First-principles data

Compound; Case; Functional; Remark; ¹⁷O quadrupole coupling C_Q (eQV_zz/h) [MHz]
InGaZnO4 (amorphous, quench rate = 270 K/ps); "O atom (bonded to 1 In and 3 Ga; 3.17 Å from the defect) at an O vacancy (charge +2; the missing O was bonded to 1 In and 2 Ga; nearest metals Ga at 2.1 Å, In at 2.2 Å, Ga at 2.4 Å, Zn at 3.0 Å and Ga at 3.0 Å)"; HSE06 on r2SCAN geometries; "such values missed their lab check; a learned potential made the glass; includes a lasting rearrangement of the glass"; -3.17